Relaxed structures from a DFT study of amorphous Ru30W45C25; melt-quenched

They can include metastable forms, forms that only their symmetry keeps from distorting, and reference structures, such as a clean host or a free molecule. Many lattices were held, and may come from another functional. Learned potentials proposed many of the starting structures, and made any amorphous part.

A cell of the glass (35 C, 42 Ru and 63 W atoms), relaxed in PBEsol with its volume free:
140
Lattice="12.1619 0 0 0 12.1619 0 0 0 12.1619" pbc="T T T"
W 8.371 8.353 0.058
W 2.327 12.118 0.387
Ru 1.042 2.093 0.543
Ru 9.787 10.406 0.533
W 1.74 6.986 0.726
Ru 5.963 4.36 0.793
Ru 5.794 8.954 0.771
C 5.472 2.389 0.996
W 12.018 5.183 1.028
Ru 1.028 9.866 0.984
W 8.551 2.928 1.09
W 7.48 11.027 1.122
C 11.489 10.962 1.52
W 2.591 4.565 1.552
W 4.539 6.672 1.556
Ru 9.377 0.588 1.731
C 3.754 11.421 1.749
Ru 9.803 6.642 1.791
W 7.165 6.891 1.932
Ru 4.214 1.242 2.032
C 0.899 3.534 1.996
C 9.676 4.474 1.993
W 3.359 9.258 2.099
Ru 6.855 1.377 2.229
W 11.12 2.823 2.267
C 1.347 8.228 2.336
W 11.116 8.975 2.25
Ru 0.441 0.166 2.502
C 5.861 5.393 2.623
Ru 5.454 10.894 2.666
Ru 8.741 9.017 2.89
W 7.746 4.52 3.064
C 10.728 1.014 3.219
W 2.194 2.274 3.236
Ru 12.059 6.891 3.22
C 4.143 7.755 3.317
W 4.407 4.167 3.457
W 2.652 11.543 3.548
W 2.44 6.547 3.606
W 5.977 8.603 3.625
W 10.442 11.165 3.665
Ru 0.761 4.415 3.822
W 7.791 11.466 3.831
W 8.937 1.963 3.977
W 10.391 4.832 3.951
W 1.212 9.187 4.149
C 7.01 1.335 4.286
W 8.544 6.812 4.343
C 1.242 0.781 4.421
W 4.966 1.171 4.468
Ru 6.017 5.912 4.704
W 11.695 1.93 4.837
C 10.59 6.738 4.839
C 3.678 2.72 4.921
C 3.907 5.67 4.893
Ru 6.646 3.278 4.997
W 10.82 8.791 5.055
Ru 5.449 10.505 5.326
C 3.842 11.842 5.273
W 3.792 8.075 5.376
W 8.186 9.118 5.525
W 0.325 11.398 5.544
C 1.793 7.647 5.564
Ru 8.981 3.96 5.724
W 2.49 4.246 5.67
W 0.251 6.286 5.729
C 7.539 11.061 5.844
Ru 2.798 10.339 5.958
W 2.501 1.364 6.06
Ru 11.812 3.945 6.344
Ru 9.652 11.114 6.261
C 11.093 0.474 6.377
W 7.182 0.851 6.37
C 7.916 7.136 6.398
Ru 6.06 7.924 6.521
Ru 9.624 1.697 6.721
W 4.933 2.934 6.892
Ru 4.573 5.592 6.854
W 9.737 6.284 6.899
Ru 0.677 8.881 6.904
W 7.097 5.221 7.005
C 1.43 3.073 7.071
W 4.469 0.006 7.301
Ru 2.252 6.647 7.44
C 4.075 7.603 7.383
Ru 0.384 1.281 7.541
Ru 10.244 8.895 7.601
Ru 6.811 10.434 7.567
Ru 4.448 9.54 7.859
C 5.881 1.359 7.981
W 1.765 11.322 8.036
W 9.829 3.773 8.142
W 7.992 8.224 8.341
W 3 4.171 8.418
Ru 11.982 6.529 8.418
Ru 11.409 11.077 8.371
W 7.424 2.64 8.485
Ru 8.832 12.126 8.633
Ru 0.418 3.549 8.792
C 10.154 5.663 8.904
C 1.407 5.423 8.984
Ru 5.555 4.574 9.324
W 4.427 7.136 9.334
C 7.785 10.305 9.335
W 10.873 1.668 9.51
W 4.46 1.922 9.48
W 7.991 5.487 9.482
W 12.104 8.821 9.481
W 6.483 12.136 9.572
C 4.214 9.17 9.759
W 3.676 11.246 9.851
C 10.417 11.893 10.008
W 1.661 1.399 10.144
Ru 1.91 7.015 10.174
W 9.91 7.279 10.17
W 9.655 10.018 10.189
C 3.707 3.807 10.31
C 7.73 7.617 10.315
W 6.212 9.284 10.381
Ru 1.216 10.656 10.537
Ru 8.789 3.145 10.592
W 10.923 4.666 10.59
C 0.143 2.838 10.781
C 3.552 0.8 11.048
C 6.93 4.225 10.968
W 1.58 4.433 11.002
W 8.819 0.571 11.326
C 1.218 8.648 11.313
W 6.445 2.168 11.371
Ru 3.912 5.571 11.446
Ru 6.244 6.695 11.411
C 6.868 0.014 11.63
W 3.396 8.933 11.604
W 11.688 12.067 11.838
Ru 10.731 2.3 12.027
W 3.634 2.689 12.024
C 10.527 6.169 11.973
Ru 11.514 7.943 12.069
W 8.477 5.402 12.15
W 5 11.446 12.152

A cell of the glass (35 C, 42 Ru and 63 W atoms), relaxed in PBEsol with its volume free:
140
Lattice="12.1188 0 0 0 12.1188 0 0 0 12.1188" pbc="T T T"
C 2.017 0.745 0.075
C 2.047 9.963 0.155
C 3.455 4.298 0.315
W 5.64 1.375 0.615
W 5.559 8.614 0.571
W 3.783 11.213 0.567
C 11.01 3.337 0.703
W 7.14 6.174 0.863
W 2.942 2.333 0.955
W 3.017 8.401 1.043
W 8.634 8.606 0.975
C 9.143 6.595 1.236
W 11.112 7.186 1.303
Ru 7.627 3.205 1.419
W 5.229 4.128 1.409
C 10.62 9.204 1.436
W 0.47 9.893 1.479
W 10.3 1.593 1.61
W 0.735 0.596 1.739
W 9.653 4.605 1.724
W 6.932 10.821 1.654
Ru 0.593 3.348 1.82
Ru 2.441 5.272 1.798
C 0.841 6.361 1.833
Ru 9.741 10.933 2.034
Ru 7.834 0.869 2.351
C 4.381 2.521 2.541
W 4.787 6.646 2.663
Ru 6.881 8.252 2.747
W 4.66 0.427 2.95
C 3.385 8.2 3.028
W 4.657 9.879 3.013
Ru 2.348 11.305 3.214
Ru 11.583 5.628 3.285
W 7.028 5.024 3.39
W 8.995 6.745 3.42
W 1.423 7.578 3.412
Ru 2.383 1.969 3.532
C 10.7 3.801 3.489
C 1.077 9.64 3.453
Ru 6.17 2.478 3.604
W 11.023 8.74 3.7
C 6.634 9.956 3.722
Ru 11.894 11.209 3.735
Ru 4.029 4.24 3.795
Ru 11.772 2.046 3.949
W 8.936 2.864 4.02
W 1.512 4.258 4.067
W 9.585 0.287 4.226
W 8.56 9.363 4.472
W 6.997 11.787 4.631
C 4.581 6.073 4.766
C 10.295 6.02 4.926
C 7.234 3.723 4.98
W 6.529 7.059 5.025
W 3.837 8.086 5.009
C 5.472 0.94 5.084
C 11.51 0.392 5.168
W 1.503 0.425 5.429
W 4.042 11.402 5.351
C 1.954 7.564 5.482
W 1.353 9.69 5.521
W 11.107 4.11 5.568
W 4.046 2.283 5.662
W 0.118 6.686 5.723
C 8.859 11.057 5.655
Ru 5.88 9.556 5.776
Ru 8.53 5.227 5.871
C 0.976 4.746 6.013
W 5.676 4.716 6.072
W 2.976 5.509 6.143
C 7.668 8.373 6.12
W 9.747 7.589 6.201
W 6.943 2.143 6.262
W 10.883 10.833 6.365
W 1.429 2.779 6.624
C 2.447 11.175 6.721
W 11.282 1.501 6.816
Ru 8.647 0.389 7.048
Ru 9.31 2.982 7.032
C 3.845 3.907 7.118
Ru 5.842 0.004 7.276
Ru 4.917 7.372 7.267
W 8.5 9.785 7.345
Ru 3.735 9.752 7.449
Ru 11.82 8.682 7.535
W 2.194 7.788 7.581
Ru 3.1 0.775 7.704
C 11.172 6.724 7.682
W 7.394 6.974 7.721
Ru 0.684 5.253 7.926
Ru 7.252 4.344 8.075
C 11.552 11.971 8.126
W 5.104 2.591 8.209
W 9.911 5.186 8.327
W 1.274 10.726 8.406
Ru 6.104 9.514 8.489
Ru 4.699 5.197 8.602
Ru 2.58 3.42 8.807
Ru 0.81 1.219 8.971
W 7.742 2.009 9.03
C 9.765 3.121 9.043
Ru 9.603 7.902 8.95
C 5.601 11.349 9.11
Ru 11.819 3.44 9.328
C 8.351 5.984 9.338
W 10.581 10.465 9.276
W 7.769 11.558 9.279
W 10.223 1 9.458
C 8.602 9.591 9.535
Ru 2.597 6.163 9.591
W 0.092 7.088 9.595
C 0.225 9.253 9.567
Ru 3.731 11.006 9.805
W 4.702 7.89 9.894
Ru 5.521 0.936 10.24
W 6.524 5.57 10.303
W 2.922 1.362 10.412
W 2.161 8.812 10.387
Ru 7.418 8.259 10.543
W 4.456 3.54 10.754
Ru 6.848 3.117 11.075
W 9.561 3.3 11.093
W 1.186 11.348 11.137
W 1.805 4.287 11.156
Ru 9.274 6.22 11.197
C 4.145 9.509 11.225
W 6.063 10.677 11.24
C 11.299 6.892 11.384
Ru 11.272 9.01 11.357
Ru 8.84 10.422 11.399
C 10.136 1.335 11.534
W 0.141 2.027 11.54
C 5.907 7.061 11.466
Ru 11.594 4.853 11.735
W 8.112 0.747 11.806
C 8.027 4.584 11.876
Ru 1.321 6.794 11.92
Ru 10.961 11.713 11.934
Ru 4.082 6.203 12.004

A cell of the glass (35 C, 42 Ru and 63 W atoms), relaxed in PBEsol with its volume free:
140
Lattice="12.1017 0 0 0 12.1017 0 0 0 12.1017" pbc="T T T"
C 8.076 6.532 0.136
Ru 1.376 8.854 0.071
C 3.197 0.222 0.342
W 10.387 1.559 0.392
W 10.837 8.55 0.351
C 5.8 1.505 0.563
W 10.105 6.129 0.669
W 7.698 2.593 0.83
C 1.742 6.809 0.889
C 8.577 0.711 1.043
C 4.647 7.354 1.013
W 1.258 0.553 1.112
W 4.949 3.495 1.095
W 0.621 4.968 1.127
W 9.298 10.861 1.125
Ru 5.584 9.285 1.382
Ru 3.279 10.628 1.36
W 6.739 11.939 1.482
W 8.175 8.092 1.589
W 7.454 5.205 1.733
Ru 9.99 3.837 1.784
Ru 4.273 1.007 1.851
Ru 2.265 3.123 1.939
W 3.395 5.576 1.934
Ru 0.234 7.457 2.235
W 3.009 8.2 2.154
Ru 1.013 10.127 2.434
Ru 11.921 2.355 2.49
C 11.362 5.566 2.579
Ru 11.235 11.972 2.571
Ru 5.716 6.993 2.699
Ru 9.148 1.51 2.843
Ru 10.597 9.417 2.817
C 6.123 10.555 2.841
Ru 6.357 2.283 3.111
W 9.592 6.389 3.429
C 8.868 8.393 3.54
Ru 8.052 10.268 3.546
C 3.534 0.113 3.635
Ru 1.553 0.472 3.694
W 1.346 5.352 3.667
C 3.083 4.227 3.804
C 7.165 5.814 3.848
Ru 3.775 2.277 3.947
W 8.333 3.849 3.945
W 5.135 4.629 3.891
W 5.577 0.029 4.098
Ru 11.12 4.198 4.197
W 5.692 9.127 4.227
W 3.163 10.237 4.301
W 1.163 8.441 4.461
W 3.653 7.192 4.601
W 1.384 2.91 4.739
W 11.868 10.851 4.751
W 11.215 1.503 4.941
C 9.139 1.935 4.895
C 6.395 3.283 4.906
Ru 7.59 7.518 4.988
W 9.209 11.918 5.129
C 9.669 5.222 5.168
C 7.216 11.496 5.239
C 1.762 6.562 5.294
W 10.055 8.886 5.31
W 11.606 6.604 5.352
C 4.249 9.056 5.735
C 1.564 10.27 5.729
W 3.35 0.553 5.843
W 7.211 1.644 5.818
C 4.843 5.796 5.766
W 6.878 5.097 5.979
W 2.845 4.809 6.097
C 5.33 0.831 6.233
Ru 7.837 9.897 6.306
C 0.428 2.069 6.45
W 9.395 3.512 6.409
Ru 4.82 2.847 6.466
Ru 5.356 7.59 6.619
W 5.457 10.774 6.55
W 0.025 4.209 6.707
W 0.95 0.05 6.836
W 9.329 6.359 6.881
C 10.903 7.744 6.938
C 7.9 7.877 6.99
Ru 2.405 7.296 7.094
W 0.351 9.11 7.051
Ru 10.56 11.25 7.136
Ru 2.223 2.403 7.342
W 3.005 9.938 7.258
C 1.445 5.442 7.6
C 8.279 4.762 7.726
Ru 8.935 1.27 7.799
Ru 4.978 5.172 7.771
W 9.628 8.887 8.128
Ru 5.79 0.829 8.199
W 11.319 2.271 8.162
W 6.909 3.328 8.26
W 11.989 6.574 8.385
Ru 7.096 8.723 8.621
W 7.823 11.234 8.642
W 3.206 0.194 8.776
Ru 10.042 4.838 8.92
Ru 7.236 6.054 8.906
C 10.772 10.438 9.033
W 3.837 3.181 9.065
W 4.709 7.441 9.079
Ru 5.177 10.394 9.148
W 0.741 10.81 9.087
C 7.531 1.345 9.247
W 2.632 5.677 9.271
C 3.044 10.213 9.396
Ru 0.639 4.006 9.542
W 1.998 8.37 9.523
Ru 1.131 1.376 9.703
W 10.702 0.347 9.824
C 4.572 1.374 9.893
Ru 11.588 8.716 10.007
W 9.192 2.582 10.173
C 5.8 8.733 10.229
W 5.172 5.049 10.483
C 10.678 6.197 10.455
W 9.056 7.548 10.529
Ru 9.464 10.276 10.546
W 6.213 2.412 10.706
W 8.023 4.871 10.957
W 8.039 0.37 11.079
Ru 0.509 6.457 11.104
Ru 2.256 11.196 11.076
Ru 10.825 4.157 11.3
W 4.013 9.348 11.315
C 12.079 0.851 11.352
W 6.961 9.981 11.402
W 5 12.002 11.37
W 3.246 2.063 11.509
Ru 2.706 4.428 11.64
Ru 3.314 6.936 11.562
W 6.158 7.232 11.672
Ru 0.736 2.694 11.933
W 11.788 10.938 11.998
C 6.44 4.217 12.057
C 8.832 9.143 12.055
